a layer of atomic O on the Ir(111) surface, 10.3 O atoms/nm² by rev-vdW-DF2 (remark: this method missed its lab check on pure metals) => mean adsorption energy per O atom (O taken from gaseous H2O minus H2, negative if exothermic) 0.81 eV